Calculated properties

gas-phase abstraction Nb((CH3)3CN)(N(CH3)2)3 + CH3 → Nb(CH3C(CH2)(CH3)N)(N(CH3)2)3 + CH4 / ωB97M-V//ωB97X-D3(BJ) / Eckart tunneling factor at the highest transition state (100 °C): 14 / Eckart tunneling factor at the highest transition state (200 °C): 4.5 / Eckart tunneling factor at the highest transition state (300 °C): 2.7 / Eckart tunneling factor at the highest transition state (400 °C): 2
gaseous ZrCl3(OiPr), name: trichloro(isopropoxo)zirconium / G0W0@ωB97X-D3(BJ)//ωB97X-D3(BJ) (remark: not checked against measurements) / binding energy of occupied level 19 (counted from the highest, with levels of like energy grouped): 38.5 eV
free-standing (010) slab of polar orthorhombic (Pca21) HfO2 with 6 cation layers, polar axis c, 2×1 cell, bare, doped with 2 N for O and 1 O vacancy per 53 Å² cell, dopants in the second cation layer at the face with the higher vacuum level before doping / PBEsol on r2SCAN+rVV10 geometries (remark: the same calculation in r2SCAN+rVV10 missed its lab check; the doped film is only metastable with the dopants in the middle; includes a rearrangement of a face with the dopants in the middle) / segregation energy from the film's middle (negative if favorable): -0.083 eV per N
SiO2 on (1-100)-oriented GaN, Ga atom (bonded to 1 O at 1.87 Å and 3 N at 1.92 to 2.07 Å; 2.7 Å from the defect's centre; 1.6 Å into the GaN from the interface) at an N vacancy with added 2 H (charge +1; 0.3 Å into the amorphous SiO2 from the interface) in a stack / HSE06 ΔSCF (remark: atoms' shifts narrowly missed their lab check; one small model of the interface; atoms move off their sites; a lower structure may be missing) / core-level Ga 2p binding-energy shift (relative to the mean line inside the GaN without the defect): 1.00 eV
In-Ga-O in the amorphous phase (In:Ga at. ratio 1:5), O atom (neighbours Ga at 1.88 Å (which has 4 O), Ga at 2.04 Å (4 O), Ga at 2.04 Å (4 O), In at 2.19 Å (6 O); 2.34 Å from the defect) at interstitial H (charge -1; as H on metal; nearest metals Ga at 1.6 Å, Ga at 1.9 Å, Ga at 2.6 Å, Ga at 2.9 Å and Ga at 3.0 Å) / r2SCAN (remark: not checked against measurements; a learned potential made the glass; usually not the lowest form at this charge; without the cell's charged background, about 0.2 eV higher per unit of positive charge; with the core hole its sign may differ) / initial-state O 1s binding-energy shift (relative to its element's mean in the defect-free film): 0.38 eV / initial-state O 1s binding-energy shift (relative to the same atom without the defect): -0.72 eV
amorphous SiO2 with 4.1 OH per nm², N atom (in a molecule with no bond to the surface; bonded to 2 H and C; accepting an H bond from O, donating an H bond to O) of intact adsorbed MeNH2, coverage 0.69 per nm² / r2SCAN ΔSCF on r2SCAN+rVV10 geometries (remark: its lab check passed, but had no case like this; one small patch, and a learned potential made the glass; the surface is metastable, as it has a lower form) / core-level N 1s binding energy (from the vacuum level of the adsorbate-free surface, calibrated to one measured line): 405.46 eV
hydroxylated bixbyite In2O3(111), with 3.4 bridging OH per nm², reaction O-H* + SiH2Cl2 → O-SiH2Cl* + HCl (first ligand exchange), 1.78 nm² cell / r2SCAN+rVV10 (remark: the saddle covers only part of the step) / H-Cl distance at the transition state (a bond that the reaction forms): 2.25 Å / Si-O distance at the transition state (a bond that the reaction forms): 1.71 Å / O-H distance at the transition state (a bond that the reaction breaks): 0.98 Å / Si-Cl distance at the transition state (a bond that the reaction breaks): 2.59 Å
bare NiSi(010), in the setting Pnma, whose b is the shortest axis, recoil ejection of Si from the surface, kick 25° from the outward normal at a random open azimuth to the Si atom, which has 4 Si-Ni and 1 Si-Si bonds to the surface and lies 0.01 Å below the highest atom, 1.13 nm² cell at 0 K / r2SCAN (remark: not checked against measurements) / frozen-atom removal energy (to take neutral Si far away with every atom frozen): 6.17 eV
CuBe (Pm-3m, #221), brittle cleavage parallel to the (211) crystallographic plane, cut between atomic planes 1.09 Å apart, with Cu and Be outermost on both sides / r2SCAN / rigid separation energy (at a rigid opening of 1.4 Å): 3.220 J/m² / rigid separation energy (at a rigid opening of 1.9 Å): 3.942 J/m² / rigid separation energy (at a rigid opening of 2.6 Å): 4.427 J/m² / rigid separation energy (at a rigid opening of 3.6 Å): 4.657 J/m² / rigid separation energy (rigidly separated, far apart): 4.731 J/m²
Si-rich a-SiN:H with 13 at.% H (Si52N56H16 model), reaction Si-H + HBr → Si-Br + H2 of one molecule with one Si-H bond, at one 1.48 Å bond picked as typical, with the attacked Si bonded to 1 H, 2 N and 1 Si, and the leaving H to 1 Si, with the molecule beside it, before it reacts / r2SCAN+rVV10 (remark: the glass is a bond-switching model; other bonds change too; the molecule is no longer intact at the start) / Bader charge of the attacked Si: 1.92 e / Bader charge of the leaving H: 0.48 e / Bader charge of the molecule's Br: -0.64 e / Bader charge of the transferred H: -0.64 e
Zn_i in amorphous Ni60Nb40, relaxed from the largest voids, mean over sites / r2SCAN (remark: this method missed its lab check; a learned potential made the glass; single hops understate the barrier to diffusion) / barrier of the easiest single hop: 1.23 eV
beta-trisilicon tetranitride (P6_3/m, #176), iridium interstitial (Ir_i), charge 0, spin 1/2, about C1 symmetry, nucleus: Ir with 3 N at 2.23 to 2.43 Å and 1 Si at 2.34 Å, part of the defect and with the most spin / PBEsol on HSE06 geometries (remark: transition-metal guests' couplings missed their lab check; much of the isotropic part may be the PAW potential's error; the PAW potential made test molecules' isotropic parts too large; the orbital term is left out, and may be large; the isotropic part lacks core polarization) / isotropic ¹⁹³Ir hyperfine coupling a: 175 MHz
h-boron nitride, missing boron atom (v_B), at the measured lattice, charge 0, spin 1/2, about C2v symmetry, nucleus: B with 3 N at 1.41 to 1.46 Å, 2.96 Å from the atom with the most spin, mean of 2 alike / HSE06 (remark: may be spin-contaminated; in a test radical the isotropic part was over 25% off the all-electron value) / principal ¹¹B hyperfine value (smallest in size): -4.54 MHz / principal ¹¹B hyperfine value (middle in size): 13.8 MHz / principal ¹¹B hyperfine value (largest in size): 14.9 MHz / core-polarization part of the isotropic ¹¹B hyperfine coupling: -0.57 MHz
amorphous In-Ga-Zn oxide (In:Ga:Zn = 5:1:3), O atom (bonded to 2 In and 1 Ga; 2.68 Å from the defect) at interstitial H (charge -1; as a hydroxyl; nearest metals In at 2.5 Å, In at 2.6 Å, In at 2.6 Å, Ga at 2.7 Å and Zn at 3.0 Å) / r2SCAN (remark: such values missed their lab check; a learned potential made the glass; it may ionize in a larger cell; metals trap two of the electrons, and in HSE06 such forms are almost never as stable as charge +1) / quadrupole coupling C_Q of ¹⁷O: 4.80 MHz / field-gradient asymmetry η: 0.43
defect complex V_O + 2 H near the heterointerface of an amorphous HfO2 film on amorphous SiO2, 5.5 Å into the amorphous SiO2 from interface 1 / TASK (remark: one site in one model; a metastable level in HSE06; the passivant doesn't stay bonded at the defect; its depth differs with its charge; the same calculation in HSE06 missed its lab check) / transition level above valence band of amorphous HfO2 (+4/+3): 1.63 eV / transition level above valence band of amorphous HfO2 (+2/+1): 4.17 eV
monoclinic zirconium(IV) oxide (P2_1/c, #14), aluminum–hydrogen defect pair (Al_Zr–H_i), charge -1, spin 1/2, about C1 symmetry, nucleus: Zr with 7 O at 2.08 to 2.41 Å, with the most spin / DD-PBE0 on HSE06 geometries (remark: not checked against measurements; this charge is never the stable one) / quadrupole coupling eQVzz/h of ⁹¹Zr: -32.7 MHz
In-Zn-O in the amorphous phase (In:Zn at. ratio 1:3), O atom (bonded to 2 In and 2 Zn; to 3 In and 1 Zn without the defect; 3.28 Å from the defect) at an O vacancy (charge 0; the missing O was bonded to 1 In and 3 Zn; nearest metals Zn at 1.6 Å, Zn at 1.8 Å, Zn at 1.8 Å, In at 2.6 Å and Zn at 3.1 Å) / LAK on r2SCAN geometries (remark: such values missed their lab check; a learned potential made the glass; the sign means little, as η is near 1) / quadrupole coupling C_Q of ¹⁷O: -2.58 MHz
elemental rhodium (Fm-3m, #225), random substitution of rhodium by platinum, 5.8 per 100 lattice sites, atoms at rest, averaged over directions / r2SCAN + Kubo-Greenwood on PBEsol geometries (remark: the extrapolation to zero broadening is over 20% unsure; may be somewhat high, as the method gives the perfect crystal a resistivity too; spin-orbit coupling, which is left out, would probably raise it) / residual resistivity: 1.3 μΩ cm / residual resistivity per defect concentration: 0.23 μΩ cm per % of sites
the reaction Ir(MeCp)(chd)* + O* → Ir(MeCp)* + cyclo[CH(O)CHCH2CH2CHCH]* on Ir(100), chd: 1,3-cyclohexadiene / r2SCAN+rVV10//rev-vdW-DF2 (remark: the same calculation in rev-vdW-DF2 missed its lab check; an adsorbate's ring lies on the surface, and has nearly left its metal; the path may rise further; the barrier may be far too high, as the path may not begin at the reactant's lowest pose; only an estimate, as no saddle converged) / activation barrier from the separately adsorbed reactants: 1.48 eV
a-Sn-Zn-O (Sn:Zn = 1:2) containing an H_i defect, mean over samples / HSE06 (relaxed in HSE06) + transition-state theory with r2SCAN prefactors (remark: a learned potential made the glass; the activation energy is too high, to judge by measurements on In-Ga-Zn oxides) / activation energy of the defect's diffusivity (charge +1, 100 to 400 °C): 1.12 eV
amorphous In-Ga-Zn-O (In:Ga:Zn = 1:1:2), In atom (bonded to 5 O; 3.02 Å from the defect) at interstitial H (charge +1; as a hydroxyl; nearest metals Zn at 2.4 Å, In at 2.6 Å, In at 2.7 Å, Zn at 2.9 Å and Zn at 3.0 Å) / HSE06 on r2SCAN geometries (remark: such values missed their lab check, which had only other elements; a learned potential made the glass) / quadrupole coupling C_Q of ¹¹⁵In: 226 MHz
In-Ga-O in the amorphous phase (In:Ga at. ratio 1:1), O atom (bonded to 1 In and 2 Ga; 3.58 Å from the defect) at an O vacancy holding two H (charge +2; as one H on metal and a hydroxyl; the missing O was bonded to 3 In and 1 Ga; nearest metals In at 2.0 Å, In at 2.2 Å, Ga at 2.4 Å, In at 2.8 Å and In at 3.8 Å) / HSE06 on r2SCAN geometries (remark: such values missed their lab check; a learned potential made the glass) / quadrupole coupling C_Q of ¹⁷O: 5.20 MHz
interstitial H in amorphous In-Sn-Zn oxide (In:Sn:Zn = 3:1:2), 145-atom sample no. 6 / HSE06 (relaxed in HSE06) (remark: a learned potential made the glass; the activation energy is too high, to judge by measurements on In-Ga-Zn oxides) / long-range migration barrier from the deepest site (charge +1): 1.23 eV
reaction H2* + Cl* → HCl* + H* on Si-terminated tetragonal WSi2(112) precovered with 8.0 Cl per nm², 1.24 nm² cell / r2SCAN+rVV10//rev-vdW-DF2 (remark: the same calculation in rev-vdW-DF2 missed its lab check on clean surfaces' barriers; the layer has a lower arrangement that the search missed; the barrier may be too high, as the path starts above the reactants' lowest state; the surface itself rearranges; may include a further rebuilding of the surface; DFT didn't follow the whole path) / energy of the transition state less that on the clean surface, both relative to the gas: 1.11 eV